First-principles data

Cp ligand loss from Al(N(CH₃)₂)(Cp)* to give Al(N(CH₃)₂)* and adsorbed Cp on Al/Co-terminated CoAl(110); harmonic transition-state theory on RPBE//rev-vdW-DF2 (remark: an adsorbate's ring lies on the surface, and has nearly left its metal); lg(k_fwd/s⁻¹) at 200 °C 10.7; lg(k_fwd/s⁻¹) at 300 °C 11.2; lg(k_fwd/s⁻¹) at 400 °C 11.6
monoclinic zirconium dioxide, C_O center, O site type: 3 × Zr at mean 2.09 Å, spin polarization 0 μB at q = +4 and 1 μB at q = +3; HISS (remark: it has rearranged away from the named sites; the host also self-traps holes; such barriers missed their lab check, and real ones can be far lower); classical hole capture barrier at charge +3 from the configuration coordinate diagram 0.57 eV; Marcus barrier for valence-band hole capture by the +3 charge state 0.53 eV
MgF2 [P42/mnm], rutile-type structure, in shear on (010) along [001], other stresses relaxed; r2SCAN meta-GGA; strain along the plane normal under 1.4% shear 0.0 %; strain along the plane normal under 3.5% shear 0.1 %; strain along the plane normal under 7% shear 0.3 %; strain along the plane normal under 10.5% shear 0.6 %; strain along the plane normal under 14% shear 1.0 %; strain along the plane normal under 17.5% shear 1.4 %
Ni2Al3 [P-3m1], Sb on Al's site, the lowest of the inequivalent sites, rich limits set by the pure elements or spontaneous vacancies, ignoring other compounds; optB86b-vdW on r2SCAN geometries (remark: not checked against measurements); Sb impurity formation energy in the Ni-rich limit, referenced to bulk Sb -0.12 eV; Sb impurity formation energy in the Al-rich limit, referenced to bulk Sb 0.91 eV
Q³ α-cristobalite SiO₂(101) surface (4.9 SiOH nm⁻²), loss peak (mostly the antisymmetric Si-O stretch of O bonded to two Si) in the infrared difference spectrum (after less before, reacting groups only, field normal to the surface, 20 cm-1 line width) of the step O-SiMe3* + AlMe2(OiPr) → O-AlMe(OiPr)* + SiMe4 (earlier: SiMe3(NMe2) binds at O-H and loses NMe2 as HNMe2), computational cell 1.6 nm² in area; r2SCAN+rVV10 (remark: such values missed their lab check in r2SCAN+rVV10; the product may have lower forms); harmonic vibrational frequency 1085 1/cm
amorphous multicomponent oxide with In, Ga and Zn cations in a mole ratio of 2:3:1, Zn atom (bonded to 5 O; 3.70 Å from the defect) at interstitial H (charge +1; as a hydroxyl; nearest metals Ga at 2.6 Å, Ga at 2.6 Å, In at 2.7 Å, Zn at 2.8 Å and Ga at 2.8 Å); r2SCAN meta-GGA (remark: such values missed their lab check; a learned potential made the glass; includes a lasting rearrangement of the glass); ⁶⁷Zn NMR quadrupolar coupling parameter C_Q 18.4 MHz; quadrupolar asymmetry parameter ηQ 0.65
the reaction Ta(CH3O)4(NH3)* → Ta(CH3O)3(NH3)* + CH3O* on N-terminated ε-TaN(10-11); r2SCAN+rVV10//rev-vdW-DF2 (remark: this method puts whole depositions too far uphill); ΔEr (each adsorbed species calculated separately) -0.47 eV
gallium arsenide (GaAs), Te_As–As_Ga complex, global-minimum configuration found for each charge state; HSE06 hybrid DFT (remark: one charge would lose its carrier to a band); (1+/0) defect level above the top of the valence band 1.31 eV; pressure coefficient of ε(+1/0) − EV 16 meV/GPa; pressure coefficient of the (+1/0) transition level relative to the conduction band, as depth below the CBM 101 meV/GPa